First-principles data

amorphous InGaZnO$_{4}$ quenched at 3 K/ps, O atom (bonded to 3 In and 1 Zn; 3.52 Å from the defect) at interstitial H (charge -1; as a hydroxyl; nearest metals In at 2.3 Å, Ga at 2.5 Å, In at 2.5 Å, Ga at 2.8 Å and Zn at 3.0 Å) by DFT (r2SCAN) (remark: such values missed their lab check; a learned potential made the glass; metals trap two of the electrons, and in HSE06 such forms are almost never as stable as charge +1) → quadrupole coupling C_Q of ¹⁷O -2.57 MHz, field-gradient asymmetry η 0.40